Q: What does PBEsol give for the open step along [1-100] on the (0001) surface of Co [P63/mmc] (unreconstructed, one layer high) (remark: not checked against measurements; fitted to a few narrow terraces)?
A: The step-step repulsion coefficient A (in an energy per length of A/w² for terraces of width w) is 55 meV Å.